Task: estimate the r2SCAN result for Zn on Al's site next to interstitial H in alpha-Al2O3 (R-3c) (charge 0).
Answer: ⟨q$_{Bader}$⟩ over 2 Al atoms at 2.6 Å from the defect centre 2.52 e, QTAIM charge of a single O atom 2.6 Å away from the defect centre -1.68 e, QTAIM charge of a single Al atom 2.7 Å away from the defect centre 2.52 e, QTAIM charge of a single O atom 2.8 Å away from the defect centre -1.58 e, QTAIM charge of a single O atom 3.0 Å away from the defect centre -1.68 e and QTAIM charge of a single Al atom 3.0 Å away from the defect centre 2.52 e

Task: estimate the optB88-vdW//rev-vdW-DF2 result for atomic Cl adsorbed on Si-terminated C54-TiSi2(111) precovered with 7.3 Cl per nm² (1.36 nm² cell) (remark: the same calculation in rev-vdW-DF2 missed its lab check on clean surfaces; the surface itself rearranges; an adsorbed state may be short-lived; the layer has a lower arrangement that the search missed; may include a further rebuilding of the surface).
Answer: adsorption energy, with more negative values meaning stronger binding -3.17 eV and weakening of adsorption relative to the clean surface (positive if weaker) 0.08 eV

Q: What does r2SCAN+rVV10 give for a vacuum-separated HfO$_2$ (111) slab containing 5 cation layers and constructed from the monoclinic structure (space group P21/c) (with 1 HCl taken up on each face per 49 Å² cell) (remark: not checked against measurements)?
A: The mean nearest-neighbor cation–anion distance in cation layer 1 from the surface (two-face average) is 2.130 Å, the mean nearest-neighbor cation–anion distance in cation layer 2 from the surface (two-face average) is 2.120 Å and the mean nearest-neighbor cation–anion distance in cation layer 3 from the surface (two-face average) is 2.123 Å.

Task: estimate the transition-state theory on ωB97M-V//r2SCAN+rVV10 result for HfCl4 adsorbed on amorphous SiO$_2$ surface with an OH density of 4.1 nm⁻² (1.45 nm² cell) (remark: not checked against measurements; one patch of a glass that a learned potential made; the slab has a lower form).
Answer: Arrhenius parameter E$_a$ of molecular desorption at 250 °C 1.33 eV, log10 of the first-order rate constant for molecular desorption in s⁻¹ at 150 °C 1.6, log10 of the first-order rate constant for molecular desorption in s⁻¹ at 250 °C 4.6, log10 of the first-order rate constant for molecular desorption in s⁻¹ at 350 °C 6.7 and log10 of the first-order rate constant for molecular desorption in s⁻¹ at 450 °C 8.1

Q: What does r2SCAN+rVV10//rev-vdW-DF2 give for the reaction NiCp2* + H* → Ni(Cp)* + CpH* on Ni-terminated δ-Ni2Si(100) (axes b < a < c) (remark: the same calculation in rev-vdW-DF2 missed its lab check; the path may rise further; only an estimate, as no saddle converged)?
A: The E$_{TS}$ − E$_{IS}$, with the reactants adsorbed separately as the initial state is 1.03 eV.

Task: estimate the RPBE result for interstitial O at the Si-terminated CoSi$_2$(111)/Ta-terminated WC-type TaN(0001) coincidence interface (one solute atom per 0.86 nm², matched at 7:12 surface cells, rotated by 10.9°, TaN strained by -2.2% and -2.2%) (remark: the same calculation in r2SCAN missed its lab check; an idealized interface, with no sites tried inside the TaN; the conductor would break within itself first).
Answer: Rice-Wang embrittlement energy per solute atom, signed negative for embrittlers and positive for cohesion enhancers, solute ending up on the TaN fracture surface -2.98 eV

Q: What does harmonic transition-state theory on RPBE//rev-vdW-DF2 give for RhI$_3$(a) → RhI$_2$(a) + I(a) on the Rh(111) facet?
A: The log₁₀ of the forward rate constant k$_f$ (s⁻¹) at 200 °C is 10.4, the log₁₀ of the forward rate constant k$_f$ (s⁻¹) at 300 °C is 10.8, the log₁₀ of the forward rate constant k$_f$ (s⁻¹) at 400 °C is 11.0, the 300 °C reverse rate constant per site at unit coverages, log10(k/s⁻¹) is 9.9 and the log10 of the probability of reaction per surface impingement from the gas at 300 °C is 0.0.

Task: estimate the PBE0-D3(BJ)//ωB97X-D3(BJ) result for the reaction InF$_2$(g) → InF(g) + F(g) (remark: not checked against measurements).
Answer: BDE at 0 K 2.53 eV

Q: What does r2SCAN give for amorphous Ru$_{50}$Ti$_{50}$ with one Ti atom replaced by Ru (mean over sites) (remark: a learned potential made the glass)?
A: The Ru Bader charge is -0.64 e, the Ru Bader volume is 17.3 Å3, the magnetic moment of Ru is 0.0 μ_B and the distance from Ru to its nearest neighbor is 2.44 Å.

Task: estimate the r2SCAN-D4//ωB97X-D3(BJ) result for the gas-phase ion-pair formation e⁻ + GeH3(vinyl) → GeH2(vinyl)⁺ + H⁻ + e⁻ (remark: not checked against measurements).
Answer: thermodynamic energy threshold E$_{thr}$ at 0 K 9.95 eV

Q: What does transition-state theory on rev-vdW-DF2//r2SCAN+rVV10 give for the reaction Ru(dmpd)2 → C14H21Ru* + H* (by C-H scission; Ru(dmpd)2 = bis(2,4-dimethylpentadienyl)ruthenium) on amorphous WO$_3$ with 4.1 OH/nm² (model of the native oxide on W) (1.46 nm² cell, gas at 10 Pa) (remark: this method missed its lab check on sticking probabilities; a higher saddle may lie on the way; a structure isn't fully relaxed; an unconfirmed saddle; an upper limit; one patch of a glass that a learned potential made; the product can fall back, so it assumes a further step that takes 1 s; with estimated vibrations)?
A: The common logarithm of the net per-site reaction rate in s⁻¹ at 150 °C, competition from other reactions ignored is -21.2, the common logarithm of the net per-site reaction rate in s⁻¹ at 250 °C, competition from other reactions ignored is -19.8, the common logarithm of the net per-site reaction rate in s⁻¹ at 350 °C, competition from other reactions ignored is -18.9 and the common logarithm of the net per-site reaction rate in s⁻¹ at 450 °C, competition from other reactions ignored is -18.2.

Task: estimate the HSE06 result for a lithium atom occupying a carbon lattice site in 4H-SiC (4H polytype, quasi-cubic (k) C site, charge +3, Li relaxed off the site, like an interstitial beside a vacancy) (remark: from a small supercell, whose images affect the defect strongly).
Answer: Li self-force constant along the softest principal axis 7.5 eV/Å², on-site force constant of Li along the intermediate principal axis 12.5 eV/Å² and on-site spring constant k$_{max}$ of lithium in the direction of greatest stiffness 12.8 eV/Å²

Task: estimate the ωB97X-D3(BJ) result for the first-order saddle point on the gas-phase ligand-exchange pathway from Rh(CH$_2$CHCH$_2$)$_3$ + AlI$_3$ to Rh(CH$_2$CHCH$_2$)$_2$I + Al(CH$_2$CHCH$_2$)I$_2$ (singlet path, step 1 of 2).
Answer: r_Al–C (bond formed during the reaction) 2.06 Å and Mayer bond order of the new Al–C bond made by the reaction 0.79

Q: What does B2GP-PLYP-D3(BJ)//ωB97X-D3(BJ) give for the gas-phase dissociative ionization e⁻ + Ga(C5Me5)Me → Ga(C5Me5)⁺ + CH3 + 2 e⁻ (remark: not checked against measurements; a structure keeps a stray imaginary mode)?
A: The thermodynamic energy threshold E$_{thr}$ at 0 K is 7.49 eV.

Q: What does rev-vdW-DF2 give for the band of the bend of SiH bonded to three Si (2 modes per cell) at the reacting site after the step SbH3(g) → SbH2* + H* (at the two atoms of one dimer (bare Si and bare Si)) on clean Si(001)-2×1 (2.4 nm² cell) (remark: the product may have lower forms)?
A: The intensity-weighted average harmonic wavenumber is 596 1/cm.

Task: estimate the HSE06 on r2SCAN geometries result for an O atom (bonded to 4 In; 3.35 Å from the defect) at an O vacancy holding one H (charge -1; as H on metal; the missing O was bonded to 2 In and 1 Zn; nearest metals Zn at 1.7 Å, In at 1.7 Å, In at 2.3 Å, Zn at 3.2 Å and In at 3.3 Å) in a-InGaZnO$_4$ at a low density of 5.53 g/cm³ (remark: such values missed their lab check; a learned potential made the glass; metals trap two of the electrons, and in HSE06 such forms are almost never as stable as charge +1).
Answer: ¹⁷O quadrupole coupling C_Q (eQV_zz/h) -2.06 MHz